With MACE-MPA-0 (machine-learned potential), we obtain for a (010) slab of orthorhombic ZrCuSn (Pnma) (d$_{slab}$ = 8.6 Å) a surface energy of 1.3 J/m².
Calculations on a (001) slab of orthorhombic RhNi$_3$ (Pmmn) (d$_{slab}$ = 8.8 Å) with HSE (remark: doubtful: it includes the strain energy of another functional's geometry) yield a surface energy of 1.6 J/m².
Calculations on a (010) slab of monoclinic Cu$_2$HgGeSSe$_3$ (Cm) (d$_{slab}$ = 8.0 Å) with r²SCAN yield a surface energy of 0.4 J/m².
Calculations on the (001) surface of TiNi4P2 (P42/mnm) (8.8 Å film) with PET-OMat-S (machine-learned potential) yield a surface energy of 1.9 J/m².
Calculations on a (11$\bar{2}$0) slab of rhombohedral BaHfP$_2$ (R$\bar{3}$m) (d$_{slab}$ = 5.8 Å) with GGA-PBEsol yield a surface energy of 1.1 J/m².
With PET-OMAD-S (machine-learned potential), we obtain for the (11-20) face of rhombohedral Li₂KAsBr₆ (R-3, rhombohedral) (10.0 Å slab) a surface energy of 0.2 J/m².
With r²SCAN, we obtain for the (010) surface of CaAgGe2 (P21/m) (8.5 Å film) a surface energy of 0.8 J/m².
Calculations on a (100) slab of tetragonal Sr$_2$MnO$_3$F (P4/nmm) (d$_{slab}$ = 7.6 Å) with optB88-vdW (remark: not the ground state; doubtful: it includes the strain energy of another functional's geometry) yield a surface energy of 0.9 J/m².
Calculations on the (110) surface of Ca2Ta2O7 (C2/m) (5.4 Å film) with AM05 (remark: doubtful: it includes the strain energy of another functional's geometry) yield a surface energy of 0.8 J/m².
Calculations on the (11-20) surface of MnFeCoNi (P3m1) (4.9 Å film) with r²SCAN (remark: doubtful) yield a surface energy of 1.9 J/m².
With GGA-PBEsol, we obtain for a (001) slab of monoclinic Ta$_2$NbMo$_8$ (C2/m) (d$_{slab}$ = 20.5 Å) a surface energy of 3.6 J/m².
With PET-MAD-S 1.6 (machine-learned potential), we obtain for a (110) slab of monoclinic La$_8$PtAu$_2$ (C2/m) (d$_{slab}$ = 10.0 Å) a surface energy of 0.8 J/m².
Calculations on the (11-20) surface of PdPt2NiGe2 (P3m1) (8.0 Å film) with GGA-PBEsol yield a surface energy of 1.6 J/m².
With GGA-PBEsol, we obtain for a (010) slab of orthorhombic Cd$_3$Se$_2$Te (Imm2) (d$_{slab}$ = 19.8 Å) a surface energy of 0.3 J/m².
With HSE, we obtain for the (110) surface of LiMoOsAl (F-43m) (6.4 Å film) (remark: doubtful: it includes the strain energy of another functional's geometry) a surface energy of 2.7 J/m².
Calculations on a (100) slab of monoclinic B$_5$P$_2$AsSb$_2$ (C2) (d$_{slab}$ = 3.8 Å) with SG4 yield a surface energy of 1.7 J/m².